DFT results

[r²SCAN+D3(BJ)] C36H30N4 in P-1 (remark: doubtful: the cell isn't fully relaxed; without LO-TO splitting): top zone-centre optical mode = 3211 cm⁻¹
[r²SCAN] TaCu3 in P-6m2 (remark: without LO-TO splitting): top zone-centre optical mode = 242 cm⁻¹
[MACE-MPA-0 (machine-learned potential)] Ti2NbGe2 in P4/mbm (remark: without LO-TO splitting): top zone-centre optical mode = 262 cm⁻¹
[PET-OMAD-S (machine-learned potential)] Ca2Ir4ZnGa3 in P-4m2 (remark: without LO-TO splitting): top zone-centre optical mode = 267 cm⁻¹
[MACE-MPA-0 (machine-learned potential)] NaBi2 in Fd-3m (remark: without LO-TO splitting): top zone-centre optical mode = 81 cm⁻¹
[r²SCAN] PbHg5Se6 in C2/m (remark: without LO-TO splitting): top zone-centre optical mode = 190 cm⁻¹
[GFN1-xTB (tight binding)] In8P4As3Sb in P3m1 (remark: without LO-TO splitting): top zone-centre optical mode = 349 cm⁻¹
[GGA-PBEsol] Ir2RhCo4Ni in P4/mmm (remark: without LO-TO splitting): top zone-centre optical mode = 267 cm⁻¹
[r²SCAN] ordered Ba0.25Sr0.75S in P4/mmm (remark: without LO-TO splitting): top zone-centre optical mode = 256 cm⁻¹
[PET-OMat-S (machine-learned potential)] Hg3STe2 in Imm2 (remark: without LO-TO splitting): top zone-centre optical mode = 222 cm⁻¹
[GFN1-xTB (tight binding)] In7P4As3 in R3m, R3m atomic arrangement with 29% mixed pairs (remark: without LO-TO splitting): top zone-centre optical mode = 349 cm⁻¹
[GGA-PBEsol] Ac2HfN2O2 in I4/mmm (remark: without LO-TO splitting): top zone-centre optical mode = 614 cm⁻¹
[GGA-PBEsol] Ca2NiGa3Al4 in P-4m2 (remark: without LO-TO splitting): top zone-centre optical mode = 344 cm⁻¹
[PET-MAD-S 1.6 (machine-learned potential)] Hf3P4 in C2/m (remark: without LO-TO splitting): top zone-centre optical mode = 404 cm⁻¹
[GGA-PBEsol] YIr2Zn3 in P6/mmm (remark: without LO-TO splitting): top zone-centre optical mode = 275 cm⁻¹
[PET-OMat-S+D3(BJ) (machine-learned potential)] C20H10N2 in P-1, at 2 gigapascals (remark: without LO-TO splitting): top zone-centre optical mode = 3189 cm⁻¹
[SevenNet-l3i5 (machine-learned potential)] Mg2AgO6Cl in R3 (remark: doubtful: it relaxed to a cell whose proportions differ from the given one's by over 8%; without LO-TO splitting): top zone-centre optical mode = 816 cm⁻¹
[SevenNet-0 (machine-learned potential)] SiGe3N4O2 in P1 (remark: without LO-TO splitting): top zone-centre optical mode = 925 cm⁻¹
[SevenNet-0 (machine-learned potential)] Co9Cu5 in Amm2 (remark: without LO-TO splitting): top zone-centre optical mode = 254 cm⁻¹
[GFN1-xTB (tight binding)] Ga4P2AsSb in P3m1 (remark: without LO-TO splitting): top zone-centre optical mode = 333 cm⁻¹
[HISS] TiNb2Pb in P42/mmc (remark: without LO-TO splitting): top zone-centre optical mode = 271 cm⁻¹
[GGA-PBEsol] HgBeS2 in R3m (remark: without LO-TO splitting): top zone-centre optical mode = 588 cm⁻¹
[CHGNet 0.3.0 (machine-learned potential)] Cu2NiSn in P4/mmm, uniaxial ε_[110] = -4.5%, ε⊥ = 0 (remark: without LO-TO splitting): top zone-centre optical mode = 243 cm⁻¹
[EAM (force field)] FeNi5Al2 in I4/mmm (remark: without LO-TO splitting): top zone-centre optical mode = 341 cm⁻¹
[PET-OMAD-S (machine-learned potential)] ZnAuAlTe4 in I-4 (remark: without LO-TO splitting): top zone-centre optical mode = 310 cm⁻¹
[HSE06+D3(BJ)] C20H14F4O4 in P-1, at 0.5 gigapascals (remark: without LO-TO splitting): top zone-centre optical mode = 3270 cm⁻¹
[GGA-PBEsol] Ce2S2Te in P-3m1 (remark: without LO-TO splitting): top zone-centre optical mode = 267 cm⁻¹
[rVV10] Pt4TiSSe9 in P3m1 (remark: without LO-TO splitting): top zone-centre optical mode = 278 cm⁻¹
[GGA-PBEsol] ScAl6BSb8 in P3m1 (remark: without LO-TO splitting): top zone-centre optical mode = 524 cm⁻¹
[GGA-PBEsol] TaWCo3Al3 in Pmm2 (remark: without LO-TO splitting): top zone-centre optical mode = 412 cm⁻¹
[GGA-PBEsol] AlBN2 in P-4m2, (110) biaxial strain, ε = +1.5% (remark: without LO-TO splitting): top zone-centre optical mode = 1050 cm⁻¹
[PET-OMat-S (machine-learned potential)] Ta3Nb4Rh6 in R-3m (remark: without LO-TO splitting): top zone-centre optical mode = 312 cm⁻¹